{"formula": "MgYNiCu intermetallic", "sg": "F-43m", "case": "neutral antisite Mg on the Cu sublattice (Mg_Cu), 32-atom supercell", "xc": "SCAN", "density of states within about 0.4 eV of the Fermi level [states/eV per atom]": 0.653}
{"formula": "yttrium iron carbide (YFeC)", "sg": "P4₂/mmc", "xc": "PBEsol", "density of states within about 0.4 eV of the Fermi level [states/eV per atom]": 0.764, "spin polarisation near the Fermi level [%]": -32.76, "largest spin moment on one atom [μB]": 1.213}
{"formula": "bismuth oxytelluride (Bi₂O₂Te)", "sg": "I4/mmm", "case": "substitutional Gd impurity at the Bi site (Gd_Bi), 1 of 10 replaced", "xc": "PBEsol+U", "density of states within about 0.4 eV of the Fermi level [states/eV per atom]": 0.049, "spin polarisation near the Fermi level [%]": 0.58, "net spin moment of the cell [μB]": 7, "largest spin moment on one atom [μB]": 6.863}
{"formula": "titanium germanide (Ti₂Ge)", "sg": "I4/mmm", "case": "substitutional Sn impurity at the Ge site (Sn_Ge), 1 of 10 replaced", "xc": "HSE06", "density of states within about 0.4 eV of the Fermi level [states/eV per atom]": 0.731}